{"formula": "NaCl-type HgTe", "case": "after r2SCAN structural relaxation", "xc": "LAK + Boltzmann transport with a constant relaxation time", "remark": "the same calculation in r2SCAN missed its lab check on Hall coefficients for a constant mean free path; without dispersion, so weakly bound layers or chains may lie too far apart; the lattice has imaginary phonons at 295 K in one or more functionals; the mean Hall coefficient's sign depends on the scattering that is assumed", "weak-field ordinary Hall coefficient at 295 K [×10⁻¹⁰ m³/C]": -2.56}
{"formula": "PdY", "sg": "Cmcm", "case": "lattice constants a < c < b", "xc": "r²SCAN + Boltzmann transport with electron-phonon scattering", "remark": "this method missed its lab check on Hall coefficients for a constant mean free path; so anisotropic that a polycrystal's value can lie far from the mean; the functionals disagree on the Hall coefficient's sign", "initial slope dρ_H/dB of the ordinary Hall resistivity for B ∥ a at 295 K (negative if electron-like) [×10⁻¹⁰ m³/C]": -0.752, "295 K ordinary Hall coeff. (low field, B along b, − for electrons, + for holes) [×10⁻¹⁰ m³/C]": 0.426, "ordinary weak-field Hall coefficient at 295 K with the field along the c axis (negative for electron-like carriers) [×10⁻¹⁰ m³/C]": -1.05, "direction-averaged initial slope dρ_H/dB of the ordinary Hall resistivity at 295 K (negative if electron-like) [×10⁻¹⁰ m³/C]": -0.458, "μ_Hall (295 K, e-ph scattering only, from direction-averaged quantities) [cm²/Vs]": 3.0}
{"formula": "In₂PtLi", "sg": "Fm3̄m", "case": "after r2SCAN structural relaxation", "xc": "HSE06 + Boltzmann transport with a constant mean free path", "remark": "the same calculation in r2SCAN missed its lab check", "weak-field ordinary Hall coefficient at 295 K [×10⁻¹⁰ m³/C]": 2.48}
{"formula": "Cu₄Na₃S₄", "sg": "Pbam", "case": "r²SCAN geometry, c < a < b setting", "xc": "HSE06 + Boltzmann transport with a constant mean free path", "remark": "the same calculation in r2SCAN missed its lab check; the mean Hall coefficient's sign depends on the scattering that is assumed; so anisotropic that a polycrystal's value can lie far from the mean; numerically unsure, as it hardly conducts in one direction", "initial slope dρ_H/dB of the ordinary Hall resistivity for B ∥ a at 295 K (negative if electron-like) [×10⁻¹⁰ m³/C]": 53.3, "295 K ordinary Hall coeff. (low field, B along b, − for electrons, + for holes) [×10⁻¹⁰ m³/C]": 34.0, "ordinary weak-field Hall coefficient at 295 K with the field along the c axis (negative for electron-like carriers) [×10⁻¹⁰ m³/C]": 105, "direction-averaged initial slope dρ_H/dB of the ordinary Hall resistivity at 295 K (negative if electron-like) [×10⁻¹⁰ m³/C]": 64.0}
{"formula": "Al₂NiY", "sg": "Cmcm", "case": "r2SCAN-relaxed structure, a < c < b", "xc": "r²SCAN + spin-orbit coupling + Boltzmann transport with a constant relaxation time", "remark": "the same calculation in r2SCAN missed its lab check on Hall coefficients for a constant mean free path; a component's sign depends on the scattering that is assumed; so anisotropic that a polycrystal's value can lie far from the mean", "initial slope dρ_H/dB of the ordinary Hall resistivity for B ∥ a at 295 K (negative if electron-like) [×10⁻¹⁰ m³/C]": 0.582, "295 K ordinary Hall coeff. (low field, B along b, − for electrons, + for holes) [×10⁻¹⁰ m³/C]": 2.86, "ordinary weak-field Hall coefficient at 295 K with the field along the c axis (negative for electron-like carriers) [×10⁻¹⁰ m³/C]": 3.39, "direction-averaged initial slope dρ_H/dB of the ordinary Hall resistivity at 295 K (negative if electron-like) [×10⁻¹⁰ m³/C]": 2.28}
{"formula": "Cu₄CsS₃", "sg": "P4/mmm", "case": "after r2SCAN structural relaxation", "xc": "HSE06 + Boltzmann transport with a constant mean free path", "remark": "the same calculation in r2SCAN missed its lab check; so anisotropic that a polycrystal's value can lie far from the mean; numerically unsure, as it hardly conducts in one direction", "initial slope dρ_H/dB of the ordinary Hall resistivity for B ∥ a at 295 K (negative if electron-like) [×10⁻¹⁰ m³/C]": 3.75, "ordinary weak-field Hall coefficient at 295 K with the field along the c axis (negative for electron-like carriers) [×10⁻¹⁰ m³/C]": 8.39, "direction-averaged initial slope dρ_H/dB of the ordinary Hall resistivity at 295 K (negative if electron-like) [×10⁻¹⁰ m³/C]": 5.30}
{"formula": "Al₃Pd₅", "sg": "Pbam", "case": "r²SCAN geometry, c < a < b setting", "xc": "r²SCAN + spin-orbit coupling + Boltzmann transport with a constant relaxation time", "remark": "the same calculation in r2SCAN missed its lab check on Hall coefficients for a constant mean free path; a component's sign depends on the scattering that is assumed", "initial slope dρ_H/dB of the ordinary Hall resistivity for B ∥ a at 295 K (negative if electron-like) [×10⁻¹⁰ m³/C]": 0.327, "295 K ordinary Hall coeff. (low field, B along b, − for electrons, + for holes) [×10⁻¹⁰ m³/C]": -1.41, "ordinary weak-field Hall coefficient at 295 K with the field along the c axis (negative for electron-like carriers) [×10⁻¹⁰ m³/C]": -3.63, "direction-averaged initial slope dρ_H/dB of the ordinary Hall resistivity at 295 K (negative if electron-like) [×10⁻¹⁰ m³/C]": -1.57}
{"formula": "TlTe", "sg": "I4/mcm", "case": "after r2SCAN structural relaxation", "xc": "r²SCAN + Boltzmann transport with a constant relaxation time", "remark": "this method missed its lab check on Hall coefficients for a constant mean free path; without dispersion, so weakly bound layers or chains may lie too far apart; a component's sign depends on the scattering that is assumed; so anisotropic that a polycrystal's value can lie far from the mean", "initial slope dρ_H/dB of the ordinary Hall resistivity for B ∥ a at 295 K (negative if electron-like) [×10⁻¹⁰ m³/C]": -4.65, "ordinary weak-field Hall coefficient at 295 K with the field along the c axis (negative for electron-like carriers) [×10⁻¹⁰ m³/C]": 34.1, "direction-averaged initial slope dρ_H/dB of the ordinary Hall resistivity at 295 K (negative if electron-like) [×10⁻¹⁰ m³/C]": 8.27}
{"formula": "Ni₄YP₂", "sg": "P4₂/mnm", "case": "after r2SCAN structural relaxation", "xc": "r²SCAN + spin-orbit coupling + Boltzmann transport with a constant relaxation time", "remark": "the same calculation in r2SCAN missed its lab check on Hall coefficients for a constant mean free path", "initial slope dρ_H/dB of the ordinary Hall resistivity for B ∥ a at 295 K (negative if electron-like) [×10⁻¹⁰ m³/C]": 3.53, "ordinary weak-field Hall coefficient at 295 K with the field along the c axis (negative for electron-like carriers) [×10⁻¹⁰ m³/C]": 9.20, "direction-averaged initial slope dρ_H/dB of the ordinary Hall resistivity at 295 K (negative if electron-like) [×10⁻¹⁰ m³/C]": 5.42}
{"formula": "SnCdLi₂", "sg": "Fm3̄m", "case": "after r2SCAN structural relaxation", "xc": "r²SCAN + spin-orbit coupling + Boltzmann transport with a constant relaxation time", "remark": "the same calculation in r2SCAN missed its lab check on Hall coefficients for a constant mean free path; the lattice has imaginary phonons at 295 K in one or more functionals; the mean Hall coefficient's sign depends on the scattering that is assumed", "weak-field ordinary Hall coefficient at 295 K [×10⁻¹⁰ m³/C]": -2.05}
{"formula": "Cu₄Y₃Ge₄", "sg": "Immm", "case": "r²SCAN geometry, a < b < c setting", "xc": "PBEsol + Boltzmann transport with a constant mean free path", "remark": "the same calculation in r2SCAN missed its lab check; so anisotropic that a polycrystal's value can lie far from the mean", "initial slope dρ_H/dB of the ordinary Hall resistivity for B ∥ a at 295 K (negative if electron-like) [×10⁻¹⁰ m³/C]": 5.32, "295 K ordinary Hall coeff. (low field, B along b, − for electrons, + for holes) [×10⁻¹⁰ m³/C]": 6.65, "ordinary weak-field Hall coefficient at 295 K with the field along the c axis (negative for electron-like carriers) [×10⁻¹⁰ m³/C]": 11.8, "direction-averaged initial slope dρ_H/dB of the ordinary Hall resistivity at 295 K (negative if electron-like) [×10⁻¹⁰ m³/C]": 7.91}
{"formula": "AlLaGe", "sg": "I4₁md", "case": "after r2SCAN structural relaxation", "xc": "r²SCAN + spin-orbit coupling + Boltzmann transport with a constant mean free path", "remark": "the same calculation in r2SCAN missed its lab check", "initial slope dρ_H/dB of the ordinary Hall resistivity for B ∥ a at 295 K (negative if electron-like) [×10⁻¹⁰ m³/C]": -17.4, "ordinary weak-field Hall coefficient at 295 K with the field along the c axis (negative for electron-like carriers) [×10⁻¹⁰ m³/C]": 32.4, "direction-averaged initial slope dρ_H/dB of the ordinary Hall resistivity at 295 K (negative if electron-like) [×10⁻¹⁰ m³/C]": -0.770}